Computed values

Pt2Pd (I4/mmm), neutral Pd vacancy, 27-atom cell, Pd-rich / PET-OMat-S (machine-learned potential) / energy of formation: 1.1 eV
orthorhombic Cd1 Mg1 Se2 (No. 26), neutral selenium vacancy defect (Vac$_{Se}$) (site 1 of 2), 32-atom cell, μ$_{i}$ = μ$_{i}$(pure element) / PBEsol / energy of formation: 3.1 eV
monoclinic Al1 In1 N3 Y1 (No. 4), neutral antisite aluminum on the yttrium sublattice (Al$_{Y}$), 36-atom cell, μ$_{i}$ = μ$_{i}$(pure element) / LDA (remark: doubtful: it includes the strain energy of another functional's geometry) / energy of formation: 1.5 eV
InSb2Te4, neutral Te-on-In antisite in a sheet, 28-atom cell, from the pure elements / MACE-MPA-0 (machine-learned potential) (remark: doubtful) / energy of formation: 1.0 eV
rhombohedral Nb2 Ni3 Si1 (No. 166), neutral antisite nickel on the niobium sublattice (Ni$_{Nb}$), 24-atom cell, μ$_{i}$ = μ$_{i}$(pure element) / AM05 (remark: doubtful: it includes the strain energy of another functional's geometry) / energy of formation: 0.3 eV
rhombohedral As6 Ga3 In4 Sb1 (No. 160), neutral indium vacancy defect (Vac$_{In}$) (site 4 of 4), 42-atom cell, μ$_{i}$ = μ$_{i}$(pure element) / LDA (remark: doubtful: it includes the strain energy of another functional's geometry) / energy of formation: 3.3 eV
tetragonal Mn1 Pt2 Ta1 (No. 123), neutral antisite manganese on the tantalum sublattice (Mn$_{Ta}$), 32-atom cell, μ$_{i}$ = μ$_{i}$(pure element) / r2SCAN / energy of formation: -0.4 eV
hexagonal N6 Nb5 Zr1 (No. 187), neutral zirconium vacancy defect (Vac$_{Zr}$), 48-atom cell, μ$_{i}$ = μ$_{i}$(pure element) / PET-OMAD-S (machine-learned potential) / energy of formation: 2.6 eV